formula  space group  system  functional  result  measured
BaHf(PO4)2  C2/m  -  r2SCAN  net spin moment 0.00 μ_B/atom  -
Pd4GeSb  Pnma  (011) surface  RPBE  specific surface energy 0.73 J/m^2  -
La2Ni3IrGe4  P4mm  -  r2SCAN  elastic shear modulus 41 GPa; modulus of elasticity in tension 110 GPa  -
RbCu5S3  Pmma  -  r²SCAN+rVV10  elastic shear modulus 14 GPa; modulus of elasticity in tension 38 GPa  -
SrLaAuS3  Cmcm  -  r²SCAN+rVV10, without spin-orbit coupling, over all directions  average electron effective mass 0.34 m0  -
NaAg7Mg16Al8Te32  I-42m  -  HSEsol  atomic volume 31.7 Å^3/atom  -
gallium sesquisulfide  C2/c  -  r2SCAN  D_calc 4.04 g/cm3; E_hull (compound itself excluded from the hull) 569 meV atom⁻¹; atomization energy per atom 3.13 eV/atom  Ga2S3 (Cc): density 3.65 g/cm³ (298 K), cohesive energy 3.92 eV per atom (heats of formation)
BiScS3  R3c  -  r²SCAN+rVV10  elastic shear modulus 27 GPa; modulus of elasticity in tension 71 GPa  -
zinc-blende Sn0.5Ge0.5  -  -  r²SCAN+rVV10  bulk elastic modulus 57 GPa  -
Nb5In  C2/m  (0 1 0) slab  r2SCAN  specific surface energy 1.92 J/m^2  -
Nd2BeSb4  P-4m2  -  r²SCAN+rVV10  D_calc 7.16 g/cm3; E_hull (compound itself excluded from the hull) -6 meV atom⁻¹; density of states at the Fermi level 0.31 per eV per atom  -
Ca3Mo2O7  Cmc21  -  r2SCAN  formation energy -2.70 eV/atom  -
CrSiSe3  R-3  -  HSE06  calculated energy band gap 2.06 eV  -
LiReO3  R3c  -  r²SCAN+rVV10  formation energy -1.90 eV/atom  -
yttrium gallium garnet (YGG)  -  face: (1 0 0)  r2SCAN  minimum surface energy among terminations of the (100) plane 1.45 J/m^2  -
CaB2C2  I4/mcm  (1 0 1) slab  HSE06, as a correction to r²SCAN+rVV10  ionization energy I from DFT-HSE06 4.60 eV; HSE06 electron affinity 3.64 eV  -
V5Pt  C2/m  -  r2SCAN  calculated energy band gap 0.00 eV  -
Mg8Al  I4/mmm  (4 1 1) slab  r²SCAN+rVV10  WF 3.68 eV  -
LiPd6Pt  Fm-3m  (1 1 1) slab  r2SCAN  specific surface energy 1.54 J/m^2  -
AgCuHgSiSe4  I-4  -  r2SCAN  calculated energy band gap 0.17 eV  -
ZnGaAsS  R3m  -  r²SCAN+rVV10  atomic volume 21.0 Å^3/atom  -
Sr2Ca2N3  C2/m  -  r2SCAN  maximum on-site magnetic moment 0.67 μ_B; magnetization 0.00 T; min(E_non-FM) − E_FM -1.8 meV per magnetic atom  -
La2Rh2In  C2/c  -  r2SCAN  elastic shear modulus 15 GPa; modulus of elasticity in tension 42 GPa  -
YAgSe2  P2_12_12_1  -  HSE06  calculated energy band gap 2.09 eV  -